Computed values

[HISS] host O atom near the interface of a-SiO2 on a-InGaZnO4 (model 2), 2.9 Å into the amorphous SiO2 from interface 1, total charge +1, reaction: O-H → H on another O, sought towards the channel's middle (remark: one path at one site in one model; may include a change elsewhere in the stack; more than one step, with one saddle converged; not checked against measurements): forward reaction barrier = 0.68 eV, reverse reaction barrier = 3.04 eV
[HSE06] regular O atom near the a-Al2O3/a-InGa3Zn2O8 interface, 1.9 Å into the amorphous Al2O3 from interface 1, total charge +1, reaction: O-H → H on another O, sought towards the channel's middle (remark: one path at one site in one model; may include a change elsewhere in the stack; not checked against measurements): forward reaction barrier = 1.02 eV, reverse reaction barrier = 0.65 eV, ΔE = E_final − E_initial = 0.37 eV
[r²SCAN+rVV10] threefold-coordinated C atom with one dangling bond and three Si neighbours, near the interface between SiO2 and the polar (0001) and (000-1) faces of 4H-SiC (model no. 4), 0.8 Å into the 4H-SiC from interface 2, the C face, (000-1), of 4H-SiC against SiO2, total charge 0, reaction: C• + H2 → C-H + H (remark: one path at one site in one model; the same calculation in HSE06 missed its lab check): forward reaction barrier = 0.11 eV
[HISS] unsaturated bond on a Si atom bonded to three other Si atoms, close to the interface of SiO2 on Si(001), model 3, 0.8 Å into the Si from interface 2, total charge -1, reaction: Si-H + H in a bond of the channel → bare Si + H2 (remark: one path at one site in one model; the bonds that change differ from those named; the reactants have a lower arrangement; the same calculation in HSE06 missed its lab check): forward reaction barrier = 1.08 eV
[LC-ωPBE] Si dangling bond back-bonded to three O atoms near the interface of SiO2 on Si0.75Ge0.25(110) strained to Si, 4.3 Å into the amorphous SiO2 from interface 2, total charge 0, reaction: Si• + H2 → Si-H + H (remark: one path at one site in one model; the reactants have a lower arrangement; the same calculation in HSE06 missed its lab check): forward reaction barrier = 0.28 eV
[r²SCAN+rVV10] a Si dangling bond (backed by two Si and one O) near the interface of HfO2/SiO2 on Si(001), 0.6 Å into the Si from interface 1, the upper (001) face of Si against SiO2, total charge 0, reaction: Si-Cl + H2O → Si-OH + HCl (remark: one path at one site in one model; the bonds that change differ from those named; not checked against measurements): forward reaction barrier = 0.49 eV, reverse reaction barrier = 3.14 eV, ΔE = E_final − E_initial = -2.65 eV
[RPBE] a regular Ga-O bond near the interface of amorphous Al2O3 on amorphous InGaZnO4, 2.3 Å into the amorphous InGaZnO4 from interface 1, total charge 0, reaction: among the atoms of Ga-O + H2, a step that breaks Ga-O, In-O, In-O, In-O, Zn-O, Zn-O, Zn-O, O-Al and H-H and forms In-O, In-O, Zn-O, Zn-H, Zn-O, O-H and O-Al (remark: one path at one site in one model; a more direct path may be much lower; may include a change elsewhere in the stack; not checked against measurements): forward reaction barrier = 1.07 eV, reverse reaction barrier = 0.15 eV
[r²SCAN+rVV10] N dangling bond bonded to three Ga, close to the interface of Si3N4 on polar GaN faces, 0.8 Å into the GaN from interface 2, the N face, (000-1), of GaN against Si3N4, total charge 0, reaction: N-H + H′2 → N-H′ + HH′ (remark: one path at one site in one model; an end point may not be fully relaxed; more than one step, with one saddle converged; the path dips below its start; not checked against measurements): forward reaction barrier = 0.78 eV
[HISS] regular O atom near the a-Al2O3/a-InGaZn4O7 interface, 3.0 Å into the amorphous Al2O3 from interface 2, total charge +1, reaction: O-H → H on another O, sought towards the channel's middle (remark: one path at one site in one model; not checked against measurements): forward reaction barrier = 0.19 eV, reverse reaction barrier = 1.08 eV, ΔE = E_final − E_initial = -0.89 eV
[HISS] N dangling bond bonded to two Si and one Ga, close to the interface of Si3N4 on polar Al0.25Ga0.75N faces, 1.1 Å into the amorphous Si3N4 from interface 1, the metal face, (0001), of Al0.25Ga0.75N against Si3N4, total charge 0, reaction: N• + H2 → N-H + H (remark: one path at one site in one model; the released atom ends up bonded, not free; not checked against measurements): forward reaction barrier = 0.17 eV, reverse reaction barrier = 2.04 eV, ΔE = E_final − E_initial = -1.87 eV
[r2SCAN] O vacancy in the vicinity of the a-In3GaZn2O8/a-Al2O3 interface, 2.2 Å into the amorphous Al2O3 from interface 1, total charge +1, reaction: H in the O vacancy → the vacancy + H on a nearby anion (remark: one path at one site in one model; an end point may not be fully relaxed; more than one step, with one saddle converged; the path dips below its start; the reactants have a lower arrangement; not checked against measurements): forward reaction barrier = 2.49 eV
[HISS] V_O near the a-SiO2/1L-MoS2 interface, 2.5 Å into the amorphous SiO2 from interface 1, total charge +1, reaction: Si-H-Si → Si-Si + H on a nearby anion (remark: one path at one site in one model; not checked against measurements): forward reaction barrier = 3.04 eV
[HISS] regular O atom near the interface of amorphous Al2O3 on β-Ga2O3(-201), 1.1 Å into the amorphous Al2O3 from interface 1, total charge +1, reaction: O-H → H on another O, sought towards the channel's middle (remark: one path at one site in one model; not checked against measurements): forward reaction barrier = 0.06 eV, reverse reaction barrier = 0.05 eV, ΔE = E_final − E_initial = 0.01 eV
[r2SCAN] near-interface V_O, monoclinic HfO2(001) on amorphous SiO2, 0.2 Å into the monoclinic HfO2 from interface 1, total charge 0, reaction: the O vacancy + H2 → 2 H on its cations (remark: one path at one site in one model; not checked against measurements): forward reaction barrier = 0.74 eV, reverse reaction barrier = 1.66 eV, ΔE = E_final − E_initial = -0.91 eV
[HSE06] dangling bond on a Ga atom back-bonded to two As and one O, near the interface between Al2O3 and GaAs(001) terminated by Ga, 0.5 Å into the GaAs from interface 2, the lower cation-terminated (001) face of GaAs against Al2O3, total charge 0, reaction: Ga• + HF → Ga-F + H (remark: one path at one site in one model; the released atom ends up bonded, not free; not checked against measurements): forward reaction barrier = 0.08 eV, reverse reaction barrier = 1.40 eV, ΔE = E_final − E_initial = -1.31 eV
[r²SCAN+rVV10] intact Si–Si bond close to the Si4O5N2/Si(001) interface, 1.0 Å into the Si from interface 1, total charge 0, reaction: Si-Si + NH3 → Si-NH2 + H-Si (remark: one path at one site in one model; not checked against measurements): forward reaction barrier = 2.35 eV, reverse reaction barrier = 1.63 eV, ΔE = E_final − E_initial = 0.72 eV
[r2SCAN] O vacancy in the vicinity of the a-In3GaZn2O8/a-HfO2 interface, 6.4 Å into the amorphous In3GaZn2O8 from interface 1, total charge +1, reaction: H in the O vacancy → the vacancy + H on a nearby anion (remark: one path at one site in one model; not checked against measurements): forward reaction barrier = 1.32 eV, reverse reaction barrier = 0.54 eV, ΔE = E_final − E_initial = 0.77 eV
[HSE06] an O vacancy near the interface of amorphous Al2O3 on bixbyite In2O3(001), 1.9 Å into the amorphous Al2O3 from interface 1, total charge +1, reaction: H in the O vacancy → the vacancy + H on a nearby anion (remark: one path at one site in one model; not checked against measurements): forward reaction barrier = 2.20 eV, reverse reaction barrier = 0.32 eV, ΔE = E_final − E_initial = 1.88 eV
[HSE06] O vacancy in the vicinity of the a-InGaZnO4/a-HfO2 interface, 1.5 Å into the amorphous HfO2 from interface 2, total charge 0, reaction: the O vacancy + H2 → 2 H on its cations (remark: one path at one site in one model; the reactants have a lower arrangement; not checked against measurements): forward reaction barrier = 0.52 eV, ΔE = E_final − E_initial = -0.58 eV
[LC-ωPBE] near-interface Ge dangling-bond defect (three Ge–Ge back bonds) in the nitrided GeO2/Ge(001) stack, 0.9 Å into the Ge from interface 1, total charge 0, reaction: Ge• + H2 → Ge-H + H (remark: one path at one site in one model; the released atom ends up bonded, not free; not checked against measurements): forward reaction barrier = 1.37 eV
[r2SCAN] near-interface Ge dangling bond (back bonds: 2 Ge, 1 O) in Al2O3 on Ge(001), 0.3 Å into the Ge from interface 2, the lower (001) face of Ge against Al2O3, total charge 0, reaction: Ge• + HF → Ge-F + H (remark: one path at one site in one model; the released atom ends up bonded, not free; the start was held apart, and is no minimum; a doubtful saddle; no saddle lies above both ends; not checked against measurements): forward reaction barrier = 0.00 eV